CdZn2HgSeTe3 (Cm), +1% biaxial strain in the (001) plane by r²SCAN+D3(BJ) => strain energy Es 0.937 meV atom⁻¹, mean biaxial stress (tension positive) 0.502 GPa
GeSi5Sn2 (P3m1, No. 156), +1.6% biaxial strain parallel to (0001) by PBEsol => strain energy Es 5.947 meV atom⁻¹, mean biaxial stress (tension positive) 2.489 GPa
rock-salt OSr (Fm-3m, No. 225), under +1.2% shear between [001] and [110] by N12 => strain energy Es 0.425 meV atom⁻¹, shear stress σs 0.681 GPa
Al2As2InN (I-4m2, No. 119), (001)-plane biaxial strain: +3%, cell clamped out of plane by PBEsol => strain energy Es 21.58 meV atom⁻¹, mean biaxial stress (tension positive) 5.758 GPa
F6LiTlZr (P312, No. 149), +3% biaxial strain parallel to (0001) by r2SCAN => strain energy Es 4.746 meV atom⁻¹, mean biaxial stress (tension positive) 1.441 GPa
AlGaO2S2Zn (C2, No. 5), (001)-plane biaxial strain: +2%, cell clamped out of plane by r2SCAN => strain energy Es 7.730 meV atom⁻¹, mean biaxial stress (tension positive) 3.574 GPa
MoNiAl2 (Fm-3m), +2% biaxial strain in the (001) plane by MACE-MPA-0 (machine-learned potential) => strain energy Es 6.275 meV atom⁻¹, mean biaxial stress (tension positive) 3.852 GPa
Cd2MgS5Zn2 (Imm2, No. 44), -0.5% biaxial strain parallel to (001) by r2SCAN => strain energy Es 0.227 meV atom⁻¹, mean biaxial stress (tension positive) -0.328 GPa
As3I4PTe4 (P3m1, No. 156), +0.8% [1-100] uniaxial strain by LDA => strain energy Es 0.334 meV atom⁻¹, axial stress under uniaxial loading (tensile positive) 0.482 GPa
Ca4CdSe6Sr (C2/m, No. 12), -2.4% biaxial strain parallel to (010) by r²SCAN+SOC => strain energy Es 10.29 meV atom⁻¹, mean biaxial stress (tension positive) -2.680 GPa
YRuIr (Imma), +3% biaxial strain in the (001) plane by PET-OMAD-S (machine-learned potential) => strain energy Es 19.78 meV atom⁻¹, mean biaxial stress (tension positive) 5.913 GPa
Si (Ia-3), -0.5% biaxial strain in the (111) plane by LAK => strain energy Es 0.662 meV atom⁻¹, mean biaxial stress (tension positive) -1.080 GPa
wurtzite OZn, -1% biaxial strain parallel to (10-10) by Tersoff (force field) => strain energy Es 1.368 meV atom⁻¹, mean biaxial stress (tension positive) -1.784 GPa
zinc-blende HgTe, -3% biaxial strain parallel to (001) by PBEsol => strain energy Es 8.187 meV atom⁻¹, mean biaxial stress (tension positive) -1.245 GPa
Al3Ir2Rh (Cmmm, No. 65), -2% biaxial strain parallel to (001) by SCAN+rVV10 => strain energy Es 12.50 meV atom⁻¹, mean biaxial stress (tension positive) -6.715 GPa
β-HgS (F-43m), +2.4% shear strain between [110] and [001] by r2SCAN => strain energy Es 1.034 meV atom⁻¹, shear stress σs 0.541 GPa
AlAs3Bi3In5 (P3m1, No. 156), -3% [11-20] uniaxial strain by N12 => strain energy Es 3.723 meV atom⁻¹, axial stress under uniaxial loading (tensile positive) -1.119 GPa
cubic perovskite CdCl3Cs, +1.5% biaxial strain parallel to (001) by PBEsol => strain energy Es 2.317 meV atom⁻¹, mean biaxial stress (tension positive) 0.986 GPa
MgRh5 (P-62m), +1% biaxial strain in the (0001) plane by MACE-MPA-0 (machine-learned potential) => strain energy Es 3.272 meV atom⁻¹, mean biaxial stress (tension positive) 3.555 GPa
PbSnSSe (R-3m), -3% biaxial strain in the (0001) plane by r2SCAN => strain energy Es 12.64 meV atom⁻¹, mean biaxial stress (tension positive) -2.523 GPa
Ag2I4Te (I4/m, No. 87), -0.8% biaxial strain parallel to (100) by PBEsol => strain energy Es 0.410 meV atom⁻¹, mean biaxial stress (tension positive) -0.238 GPa
Hg2Zn4S3Se3 (P3m1), -2% uniaxial strain along [0001] by LDA => strain energy Es 2.817 meV atom⁻¹, axial stress under uniaxial loading (tensile positive) -1.972 GPa
Cs2SiS3 (C2/m), -2.25% uniaxial strain along [010] by r²SCAN+D4 => strain energy Es 2.002 meV atom⁻¹, axial stress under uniaxial loading (tensile positive) -0.896 GPa
Al2CdSeTe3 (P1, No. 1), -1.5% [010] uniaxial strain by r2SCAN => strain energy Es 0.672 meV atom⁻¹, axial stress under uniaxial loading (tensile positive) -0.457 GPa
15R-SZn (R3m, No. 160), +0.8% biaxial strain parallel to (0001) by Stillinger-Weber (force field) => strain energy Es 0.707 meV atom⁻¹, mean biaxial stress (tension positive) 0.724 GPa
3R-MoSe2, -0.75% [11-20] uniaxial strain by r²SCAN+D3(BJ) => strain energy Es 0.686 meV atom⁻¹, axial stress under uniaxial loading (tensile positive) -1.337 GPa
Ba2Nb2O7 (C2/m), +1.5% uniaxial strain along [010] by MACE-MPA-0 (machine-learned potential) => strain energy Es 0.536 meV atom⁻¹, axial stress under uniaxial loading (tensile positive) 0.550 GPa
BrCl5Cs2Po (I4mm, No. 107), +3% biaxial strain parallel to (100) by LDA => strain energy Es 5.504 meV atom⁻¹, mean biaxial stress (tension positive) 0.921 GPa
HfSeTe (P3m1), +3% biaxial strain in the (0001) plane, other dimensions held by SCAN+rVV10 => strain energy Es 15.21 meV atom⁻¹, mean biaxial stress (tension positive) 3.059 GPa
Al2As3Ga2P (Fmm2, No. 42), +1.5% biaxial strain parallel to (001) by PBEsol => strain energy Es 3.492 meV atom⁻¹, mean biaxial stress (tension positive) 1.659 GPa
S2Se3TeZn6 (P1, No. 1), +1.5% [001] uniaxial strain by r2SCAN => strain energy Es 1.314 meV atom⁻¹, axial stress under uniaxial loading (tensile positive) 1.257 GPa
InAlPAs (Pmm2), +1.5% uniaxial strain along [001], other dimensions held by rMS-RPBEl => strain energy Es 1.661 meV atom⁻¹, axial stress under uniaxial loading (tensile positive) 1.455 GPa